Computed values

formula & symmetry & theory & remark & result \\
\hline
K2InAlSe4 & I-4 & r2SCAN+rVV10 & - & mn* parallel to the (001) plane 0.31 m_e; electron mass parallel to the c-axis 0.35 m_e \\
Ba2W2N5 & C2/m & r2SCAN meta-GGA & - & density of states at the Fermi level 0.12 per eV per atom \\
Sr3N2 & R-3 & HSE06 hybrid DFT & - & computed bandgap energy 0.39 eV \\
Yb2Ni12P7 & P-6 & r2SCAN meta-GGA & metallic, and in good metals electrons carry most of the heat & Pugh's ductility index (B/G) 2.58; longitudinal sound velocity 5.71 km/s; transverse elastic wave velocity vt 2.89 km/s; Debye sound velocity vD 3.24 km/s; Debye temperature 420 K; minimum lattice thermal conductivity 1.2 W/(m K) \\
Tl2CaInBr5 & Cmc21 & r2SCAN+rVV10 & - & enthalpy of formation -1.30 eV per atom \\
Y12Co6Ag & Im-3 & r2SCAN meta-GGA & - & modulus of rigidity 23.7 GPa; tensile modulus 61.1 GPa; negative ratio of transverse to axial strain 0.29; mass density 5.56 g cm⁻³; bulk modulus −V(∂P/∂V) 48.6 GPa; universal anisotropy index A^U 0.18 \\
Sc3Cu2Ga4 & C2/m & r2SCAN meta-GGA & - & imaginary part of the dielectric constant due to interband transitions at 0.5 eV 43; imaginary part of the dielectric constant due to interband transitions at 0.75 eV 30; imaginary part of the dielectric constant due to interband transitions at 1 eV 40; imaginary part of the dielectric constant due to interband transitions at 1.25 eV 30; imaginary part of the dielectric constant due to interband transitions at 1.5 eV 23; imaginary part of the dielectric constant due to interband transitions at 2 eV 15 \\
FrCo(SO4)2 & P-1 & r2SCAN+U & - & Co 3d PDOS per atom integrated over occupied states 6.7; centroid of the occupied Co 3d PDOS (E_VBM = 0) -4.81 eV; S 3p PDOS per atom integrated over occupied states 1.2; centroid of the occupied S 3p PDOS (E_VBM = 0) -6.03 eV; O 2p PDOS per atom integrated over occupied states 4.9; centroid of the occupied O 2p PDOS (E_VBM = 0) -2.85 eV \\
YPd9Ag2 & P4/mmm & r2SCAN meta-GGA & - & enthalpy of formation -0.31 eV per atom \\
K2PmTbO4 & P2/m & HSE06 hybrid DFT & 4f levels left out & computed Eg (direct) 5.30 eV \\
Au2Si & C2/m & r2SCAN meta-GGA & - & enthalpy of formation 0.06 eV per atom \\
Sc3TeSe2 & Immm & r2SCAN meta-GGA & - & computed bandgap energy 0.00 eV \\
Y4Fe4In & C2/m & r2SCAN meta-GGA & - & second-order elastic constant C11 90.6 GPa; second-order elastic constant C12 46.3 GPa; second-order elastic constant C13 41.3 GPa; second-order elastic constant C22 115 GPa; second-order elastic constant C23 54.9 GPa; second-order elastic constant C33 95.9 GPa \\
LiCuCO3 & Ibca & r2SCAN meta-GGA & - & volume 10.6 A^3/atom \\
BaAu4Ga4 & P4_2/nmc & r2SCAN meta-GGA & - & optical absorption per unit volume of a small spherical particle in water between 400 and 700 nm 16 μm²/μm³; optical absorption per unit volume of a small spherical particle in water between 700 and 1350 nm 4.0 μm²/μm³ \\
Sn6TeSe5 & C2/m & r2SCAN+rVV10 & - & Pugh's ductility index (B/G) 1.90; longitudinal sound velocity 3.80 km/s; transverse elastic wave velocity vt 2.11 km/s; Debye sound velocity vD 2.35 km/s; Debye temperature 232 K; minimum lattice thermal conductivity 0.49 W/(m K) \\
Li2Ba2TeO6 & R-3m & r2SCAN meta-GGA & - & distance to the convex hull 4 meV atom⁻¹; cohesive energy of the solid 4.70 eV per atom; mass density 5.70 g cm⁻³; formation energy with SOC -2.276 eV per atom \\
Rb2AgMnBr5 & Cmc2_1 & r2SCAN+U+rVV10 & - & distance between the nearest manganese and bromine atoms 2.60 Å; distance between the nearest silver and bromine atoms 2.63 Å; distance between the nearest rubidium and bromine atoms 3.30 Å \\
AuSb4Te7 & P-3m1 & r2SCAN+rVV10 & - & average partial charge on gold by Bader partitioning -0.18 e; average partial charge on antimony by Bader partitioning 0.57 e; average partial charge on tellurium by Bader partitioning -0.30 e \\
Cs2NiCrS4 & Fddd & r2SCAN+rVV10 shifted to the HSE06 gap & - & computed excess of the optical onset over the energy gap 0.27 eV; direct absorption edge (α = 10 μm⁻¹) 1.86 eV; maximum theoretical PV efficiency for a 0.5-micrometer-thick absorber (direct absorption only) 22.9 % \\
Na3U2VSe6 & C2/m & r2SCAN meta-GGA & - & average partial charge on sodium by Bader partitioning 0.86 e; average partial charge on uranium by Bader partitioning 1.90 e; average partial charge on vanadium by Bader partitioning 1.27 e; average partial charge on selenium by Bader partitioning -1.28 e \\
BaSr2(PO4)2 & R-3m & r2SCAN shifted to the HSE06 gap & - & direct absorption edge (α = 1 μm⁻¹) 7.84 eV; computed excess of the optical onset over the energy gap 0.47 eV; direct absorption edge (α = 10 μm⁻¹) 8.01 eV; coefficient of direct absorption for 589 nm light 0.00 per μm; maximum theoretical PV efficiency for a 0.5-micrometer-thick absorber (direct absorption only) 0.0 % \\
Sr2Zn3 & Cmce & r2SCAN meta-GGA & - & average partial charge on strontium by Bader partitioning 1.24 e; average partial charge on zinc by Bader partitioning -0.83 e \\
Nb6MoCr & I4/mmm & r2SCAN meta-GGA & - & enthalpy of formation 0.03 eV per atom \\